Calculations on the Si interstitial (Siᵢ) in α-germanium monotelluride with DD-RSH-CAM (remark: the guest may have taken a host atom's site; this charge state isn't settled) yield a r_min(Si–Ge), charge state q = +2 of 2.49 Å.

With DD-RSH-CAM, we obtain for Se-site Si (Si_Se) in α-germanium monoselenide a r_min(Si–Ge), charge state q = 0 of 2.46 Å, a displacement of Si from the lattice site in charge state 0 of 0.75 Å, a r_min(Si–Ge), charge state q = -2 of 2.44 Å and a displacement of Si from the lattice site in charge state -2 of 0.10 Å.